Simulation summary

compound  symmetry  theory  result
Al3 Hf1 Ir2 Pd1 Zr2  Amm2, #38  r²SCAN  nearest neighbours (Pd–Al) 2.55 Å; nearest neighbours (Ir–Al) 2.69 Å; nearest neighbours (Hf–Ir) 2.77 Å; nearest neighbours (Zr–Ir) 2.79 Å
In2 Mg5 Ni1 Pd2  P4/mbm, #127  r²SCAN  nearest neighbours (Mg–Ni) 2.64 Å; nearest neighbours (Mg–Pd) 2.64 Å; nearest neighbours (Pd–In) 2.84 Å
apatite-type Ba5Os3O15Cl  -  r²SCAN  nearest neighbours (Os–O) 1.72 Å; nearest neighbours (Ba–O) 2.72 Å; nearest neighbours (Ba–Cl) 3.37 Å
Hf1 Ni9 Sc2  P63/mmc, #194  r²SCAN  nearest neighbours (Ni–Ni) 2.36 Å; nearest neighbours (Sc–Ni) 2.71 Å; nearest neighbours (Hf–Ni) 2.74 Å